DFT results

## gas-phase reaction GaMe3(PMe3) → GaMe3 + PMe3
a collision-limit estimate on ωB97M(2)//PBE0-D3(BJ) results
remark: not checked against measurements
log10 of an upper bound on the high-pressure rate constant in s⁻¹ (200 °C): 10.0
log10 of an upper bound on the high-pressure rate constant in s⁻¹ (300 °C): 11.4
log10 of an upper bound on the high-pressure rate constant in s⁻¹ (400 °C): 12.3

## bare Ru(0001), reaction [C4H9S]* + Ru(chd)(CO)3 → [C4H9S]Ru(chd)(CO)2* + CO (Ru(chd)(CO)3 = tricarbonyl(1,3-cyclohexadiene)ruthenium) at a full inhibitor layer of butanethiol (bound by BuSH → C4H9S* + ½ H2; 5.7 per nm²), 1.57 nm² cell, gas at 10 Pa
transition-state theory on optB88-vdW//r²SCAN+rVV10 results
remark: not checked against measurements; from a constrained structure, not a true saddle; the final products' energy is unknown; with estimated vibrations
log10 of the net rate per site in s⁻¹, ignoring competing reactions (150 °C): -72.9
log10 of the net rate per site in s⁻¹, ignoring competing reactions (250 °C): -59.8
log10 of the net rate per site in s⁻¹, ignoring competing reactions (350 °C): -50.8

## H/Si(111) (1 ML, one H on each top Si), surface Si atom (bonded to 3 Si, and to Mo of the adsorbate; level with the adsorbate-free surface's top heavy atom) beside the adsorbed product of the step Si-H* + MoO2Cl2 → Si-MoO2Cl* + HCl, coverage 0.87 per nm²
r²SCAN ΔSCF on r²SCAN+rVV10 geometries results
remark: its lab check passed, but had no case like this; the product may have lower forms
core-level Si 2p3/2 binding energy (from the vacuum level of the adsorbate-free surface, calibrated to one measured line): 103.99 eV
core-level Si 2p3/2 binding-energy shift (relative to the substrate's own line): 0.00 eV
initial-state part of the Si 2p3/2 shift (relative to the substrate's own line): -0.05 eV
final-state (screening) part of the Si 2p3/2 shift (relative to the substrate's own line): 0.05 eV

## surface-fluorinated monoclinic HfO2(-111) (F coverage: 18.3 atoms/nm²), reaction Hf* + 4 F* + CH3COOH(g) → Hf vacancy + HfF3(CH3COO)(g) + HF(g) at a top Hf atom (originally bonded to already come out onto the surface, 6.3 Å from its site, and has 6 F), in a rebuilt form of the surface, 1.31 nm² cell
ωB97M-V//r²SCAN+rVV10 results
remark: r2SCAN+rVV10 missed its lab check on which materials etch; the surface has many rebuilt forms, and lower ones may exist; the surface is metastable, as it has a lower form
overall reaction energy per atom removed: 2.98 eV